NiAl(110) (clean surface), surface Ni atom (bonded to 6 Al and 4 Ni, and to O of the adsorbate; 0.2 Å below the adsorbate-free surface's top heavy atom) beside reacted N2O (split into N2 (on Ni) and O (on Al and Ni)), areal coverage of 1.08 per square nanometer; r²SCAN+rVV10 (remark: other products may be lower); shortest Ni–Al bond length: 2.40 Å; longest Ni-Al bond distance: 2.59 Å; length of the shortest nickel–nickel bond: 2.68 Å; largest bonded Ni–Ni distance: 2.91 Å; d(Ni–O_ads): 1.98 Å